Calculated properties

CoPt3Ni2Cu6 (space group Pmm2), -2.4% biaxial strain in the (100) plane by PET-OMat-S (machine-learned potential) -> volume 12.4 Å³ per atom
YInN2 (space group P4/mmm) by DFT (PBE) (remark: doubtful) -> density of states within about 0.2 eV of the Fermi level 0.022 states/eV per atom
Ga4TeSe3 (space group P3m1), at 3 GPa by PBEsol+D3(BJ) -> calculated band gap 0.41 eV
CdZrCSe (space group P3m1), -2% uniaxial strain along [0001] by r2SCAN meta-GGA -> volume 22.6 Å³ per atom
Sn3GeO8 (space group I-42m), at 15 GPa by SevenNet-l3i5 (machine-learned potential) -> volume 10.4 Å³ per atom
RePC (space group Pmm2) by DFT (PBE) -> density of states within about 0.2 eV of the Fermi level 0.326 states/eV per atom
rock-salt titanium monocarbide by DFT (PBEsol) -> bulk modulus 267 GPa; vs experiment: bulk modulus 242 GPa (NaCl structure, from elastic constants)
In4TeSe2S (space group P3m1) by PBE+D3(BJ) -> calculated band gap 0.25 eV
NbAg (space group Cmmm), on the lattice of MoAg by DFT (PBE) -> density of states within about 0.2 eV of the Fermi level 0.696 states/eV per atom
InGaSbAs (space group R3m) by DFT (PBE) -> density 5.258 g/cm³, mean distance to the nearest neighbour 2.655 Å, lattice constant a 4.386 Å, lattice constant c 21.68 Å, mean distance from the Sb site to its 4 nearest neighbours 2.760 Å
In3GaN4 (space group Pm), +2% biaxial strain in the (001) plane by DFT (PBE) -> calculated band gap 0.00 eV
Si3GeO8 (space group R-3) by DFT (PBEsol) -> bulk modulus 309 GPa
MgZn3O4 (space group I-42m), -1.5% biaxial strain in the (100) plane by rigid-ion Morse (force field) (remark: without LO-TO splitting) -> highest zone-center phonon 625 cm⁻¹
ThRu3Si2 (space group P6/mmm) by AM05 (remark: doubtful: it includes the strain energy of another functional's geometry) -> formation energy -0.75 eV per atom
1T-HfSe2 (space group P-3m1), +2% biaxial strain in the (0001) plane by MACE-MPA-0+D3(BJ) (machine-learned potential) -> volume 24.8 Å³ per atom
WMo3S8 (space group P-6m2) by rev-vdW-DF2 -> formation energy -1.02 eV per atom
MnTiO4 (space group Cmmm), +2.4% biaxial strain in the (100) plane by CHGNet 0.3.0 (machine-learned potential) -> energy relative to the unstrained cell 12.56 meV/atom, mean in-plane stress, positive in tension 8.155 GPa
Al2NAs (space group P3m1) by DFT (PBE) -> bulk modulus 97 GPa
In5Al3N8 (space group C2/m), +1% biaxial strain in the (010) plane, other dimensions held by SCAN -> hole mass (harmonic mean over directions) 0.690 m_e
MoP (space group P-6m2) by DFT (PBEsol) -> density of states within about 0.2 eV of the Fermi level 0.385 states/eV per atom, mean Fermi velocity 6.294 10⁵ m/s
Ta3Mo2VC6 (space group Pm) by DFT (PBE) -> lattice constant a 5.415 Å, lattice constant b 3.107 Å, lattice constant c 7.586 Å, density 11.16 g/cm³, mean distance to the nearest neighbour 2.150 Å, β of the conventional cell 90.14 °
W2MoReS8 (space group P-6m2), +3% shear strain between [1-100] and [0001] by PBE+D3(BJ) -> magnetic moment 0.03 μB per atom
Hf3Zr3Al2N2 (space group Amm2) by DFT (PBEsol) -> longest distance from N to its first shell of neighbours 2.289 Å
AgAuSb (space group P4/nmm) by WC -> density of states within about 0.4 eV of the Fermi level 0.357 states/eV per atom